Calculated properties

ScMo2 [No. 227] was studied in r2SCAN meta-GGA, where its unscreened free-carrier plasma energy ħω_p equals 5.70 eV, its lowest plasmon energy equals 10.20 eV, its plasmonic quality factor −ε1/ε2 at 633 nm equals 0.18, its total solar absorptance of an opaque surface equals 32 %, its daylight transmission at 10 nm thickness equals 13 % and its ⟨ε2^inter⟩ (800–2500 nm) equals 48.

Within r2SCAN meta-GGA, Heusler ScAg2In is found to have an unscreened free-carrier plasma energy ħω_p of 4.65 eV, a lowest plasmon energy of 11.46 eV, a plasmonic quality factor −ε1/ε2 at 633 nm of 0.18, a total solar absorptance of an opaque surface of 47 %, a daylight transmission at 10 nm thickness of 36 % and a ⟨ε2^inter⟩ (800–2500 nm) of 18.

Within r2SCAN meta-GGA, AgAl6 [No. 148] is found to have an unscreened free-carrier plasma energy ħω_p of 8.91 eV, a smallest eigenvalue of the unscreened plasma frequency tensor of 8.85 eV, a lowest plasmon energy of 15.60 eV, a plasmonic quality factor −ε1/ε2 at 633 nm of 1.0, a total solar absorptance of an opaque surface of 14 % and a daylight transmission at 10 nm thickness of 9 %.

Cu2AsTeSe2 [Cmc21] was studied in r2SCAN meta-GGA, where its unscreened free-carrier plasma energy ħω_p equals 2.25 eV, its smallest eigenvalue of the unscreened plasma frequency tensor equals 1.91 eV, its lowest plasmon energy equals 17.19 eV, its total solar absorptance of an opaque surface equals 62 %, its daylight transmission at 10 nm thickness equals 34 % and its width of the hyperbolic region equals 0.00 eV.

RhIrPdPt [R3m] was studied in r2SCAN meta-GGA, where its unscreened free-carrier plasma energy ħω_p equals 6.51 eV, its smallest eigenvalue of the unscreened plasma frequency tensor equals 5.31 eV, its plasmonic quality factor −ε1/ε2 at 633 nm equals 0.79, its total solar absorptance of an opaque surface equals 21 %, its daylight transmission at 10 nm thickness equals 13 % and its width of the hyperbolic region equals 0.00 eV.

La6Ir2Se3S [No. 12] was studied in r²SCAN+rVV10, where its unscreened free-carrier plasma energy ħω_p equals 2.05 eV, its smallest eigenvalue of the unscreened plasma frequency tensor equals 1.49 eV, its lowest plasmon energy equals 11.62 eV, its total solar absorptance of an opaque surface equals 63 %, its daylight transmission at 10 nm thickness equals 63 % and its width of the hyperbolic region equals 0.00 eV.

ScHf5N6 [No. 12] was studied in r2SCAN meta-GGA, where its unscreened free-carrier plasma energy ħω_p equals 7.52 eV, its smallest eigenvalue of the unscreened plasma frequency tensor equals 7.06 eV, its lowest plasmon energy equals 3.20 eV, its width of the transparency window above the plasmon equals 0.19 eV, its plasmonic quality factor −ε1/ε2 at 633 nm equals 10 and its total solar absorptance of an opaque surface equals 10 %.

Ga3Al4 [No. 71] was studied in r2SCAN meta-GGA, where its unscreened free-carrier plasma energy ħω_p equals 12.00 eV, its smallest eigenvalue of the unscreened plasma frequency tensor equals 11.83 eV, its lowest plasmon energy equals 14.83 eV, its plasmonic quality factor −ε1/ε2 at 633 nm equals 2.8, its total solar absorptance of an opaque surface equals 7 % and its daylight transmission at 10 nm thickness equals 7 %.

Ti3Si2 [No. 127] was studied in r2SCAN meta-GGA, where its unscreened free-carrier plasma energy ħω_p equals 3.46 eV, its smallest eigenvalue of the unscreened plasma frequency tensor equals 2.94 eV, its lowest plasmon energy equals 18.55 eV, its total solar absorptance of an opaque surface equals 47 %, its daylight transmission at 10 nm thickness equals 27 % and its width of the hyperbolic region equals 0.00 eV.

Within r2SCAN meta-GGA, MnNiPdPt [No. 47] is found to have an unscreened free-carrier plasma energy ħω_p of 5.92 eV, a smallest eigenvalue of the unscreened plasma frequency tensor of 5.86 eV, a total solar absorptance of an opaque surface of 37 %, a daylight transmission at 10 nm thickness of 17 %, a width of the hyperbolic region of 0.00 eV and a ⟨ε2^inter⟩ (800–2500 nm) of 30.

La2Ir5Zn5 [No. 47] was studied in r2SCAN meta-GGA, where its unscreened free-carrier plasma energy ħω_p equals 4.48 eV, its smallest eigenvalue of the unscreened plasma frequency tensor equals 2.95 eV, its lowest plasmon energy equals 13.85 eV, its plasmonic quality factor −ε1/ε2 at 633 nm equals 0.44, its total solar absorptance of an opaque surface equals 37 % and its daylight transmission at 10 nm thickness equals 28 %.

Ti8C4O3 [No. 12] was studied in r2SCAN meta-GGA, where its unscreened free-carrier plasma energy ħω_p equals 2.95 eV, its smallest eigenvalue of the unscreened plasma frequency tensor equals 2.52 eV, its lowest plasmon energy equals 12.76 eV, its plasmonic quality factor −ε1/ε2 at 633 nm equals 0.28, its total solar absorptance of an opaque surface equals 43 % and its daylight transmission at 10 nm thickness equals 33 %.

Cu5Zn3 [No. 65] was studied in r2SCAN meta-GGA, where its unscreened free-carrier plasma energy ħω_p equals 9.22 eV, its smallest eigenvalue of the unscreened plasma frequency tensor equals 9.08 eV, its lowest plasmon energy equals 11.89 eV, its plasmonic quality factor −ε1/ε2 at 633 nm equals 6.9, its total solar absorptance of an opaque surface equals 16 % and its daylight transmission at 10 nm thickness equals 57 %.

Within r2SCAN meta-GGA, LiSrMgSn2 [I-4m2] is found to have an unscreened free-carrier plasma energy ħω_p of 3.81 eV, a smallest eigenvalue of the unscreened plasma frequency tensor of 3.20 eV, a lowest plasmon energy of 11.83 eV, a total solar absorptance of an opaque surface of 53 %, a daylight transmission at 10 nm thickness of 27 % and a width of the hyperbolic region of 0.25 eV.

Pd9Au2In [No. 123] was studied in r2SCAN meta-GGA, where its unscreened free-carrier plasma energy ħω_p equals 5.03 eV, its smallest eigenvalue of the unscreened plasma frequency tensor equals 4.58 eV, its plasmonic quality factor −ε1/ε2 at 633 nm equals 0.66, its total solar absorptance of an opaque surface equals 30 %, its daylight transmission at 10 nm thickness equals 27 % and its width of the hyperbolic region equals 0.00 eV.

Within r2SCAN meta-GGA, LaInGe [No. 63] is found to have an unscreened free-carrier plasma energy ħω_p of 3.34 eV, a smallest eigenvalue of the unscreened plasma frequency tensor of 2.64 eV, a lowest plasmon energy of 12.32 eV, a total solar absorptance of an opaque surface of 41 %, a daylight transmission at 10 nm thickness of 18 % and a width of the hyperbolic region of 0.00 eV.

Within r2SCAN meta-GGA, RhTi2S4 [No. 12] is found to have an unscreened free-carrier plasma energy ħω_p of 2.96 eV, a smallest eigenvalue of the unscreened plasma frequency tensor of 2.57 eV, a lowest plasmon energy of 8.42 eV, a total solar absorptance of an opaque surface of 50 %, a daylight transmission at 10 nm thickness of 41 % and a width of the hyperbolic region of 0.00 eV.

Within r2SCAN meta-GGA, CaCu10In [Pmmm] is found to have an unscreened free-carrier plasma energy ħω_p of 5.86 eV, a smallest eigenvalue of the unscreened plasma frequency tensor of 5.46 eV, a lowest plasmon energy of 9.89 eV, a plasmonic quality factor −ε1/ε2 at 633 nm of 1.1, a total solar absorptance of an opaque surface of 25 % and a daylight transmission at 10 nm thickness of 33 %.

Within r2SCAN meta-GGA, La2PdZn3 [No. 25] is found to have an unscreened free-carrier plasma energy ħω_p of 3.64 eV, a smallest eigenvalue of the unscreened plasma frequency tensor of 3.04 eV, a lowest plasmon energy of 11.82 eV, a plasmonic quality factor −ε1/ε2 at 633 nm of 0.86, a total solar absorptance of an opaque surface of 33 % and a daylight transmission at 10 nm thickness of 36 %.

Cs2YZn3F12 [No. 166] was studied in r2SCAN meta-GGA, where its unscreened free-carrier plasma energy ħω_p equals 1.36 eV, its smallest eigenvalue of the unscreened plasma frequency tensor equals 0.09 eV, its lowest plasmon energy equals 1.37 eV, its width of the transparency window above the plasmon equals 6.84 eV, its total solar absorptance of an opaque surface equals 83 % and its daylight transmission at 10 nm thickness equals 97 %.

Within r2SCAN meta-GGA, SrLa2Sn2 [P4/mbm] is found to have an unscreened free-carrier plasma energy ħω_p of 1.75 eV, a smallest eigenvalue of the unscreened plasma frequency tensor of 1.63 eV, a lowest plasmon energy of 11.97 eV, a total solar absorptance of an opaque surface of 53 %, a daylight transmission at 10 nm thickness of 28 % and a width of the hyperbolic region of 0.00 eV.

MgPt2Zn [No. 65] was studied in r2SCAN meta-GGA, where its unscreened free-carrier plasma energy ħω_p equals 7.24 eV, its smallest eigenvalue of the unscreened plasma frequency tensor equals 6.56 eV, its lowest plasmon energy equals 16.53 eV, its plasmonic quality factor −ε1/ε2 at 633 nm equals 0.47, its total solar absorptance of an opaque surface equals 34 % and its daylight transmission at 10 nm thickness equals 29 %.

Within r2SCAN meta-GGA, Sr2RhAuC [P4/mmm] is found to have an unscreened free-carrier plasma energy ħω_p of 4.36 eV, a smallest eigenvalue of the unscreened plasma frequency tensor of 2.26 eV, a lowest plasmon energy of 9.56 eV, a plasmonic quality factor −ε1/ε2 at 633 nm of 0.09, a total solar absorptance of an opaque surface of 50 % and a daylight transmission at 10 nm thickness of 37 %.

Within r2SCAN meta-GGA, CaCu2Si2 [No. 139] is found to have an unscreened free-carrier plasma energy ħω_p of 5.95 eV, a smallest eigenvalue of the unscreened plasma frequency tensor of 5.59 eV, a lowest plasmon energy of 15.10 eV, a plasmonic quality factor −ε1/ε2 at 633 nm of 0.22, a total solar absorptance of an opaque surface of 43 % and a daylight transmission at 10 nm thickness of 47 %.